Computed values

Compound & Space group & Theory & Remark & Alloy formation enthalpy from the Pm3̄m parent compounds LaAlO₃ and ScAlO₃ [meV per atom] \\
\hline
LaSc₃Al₄O₁₂ & Im3̄m, cubic & MACE-MPA-0 (machine-learned potential) & doubtful: the cell and its end members may not have kept one structure & 14.20 \\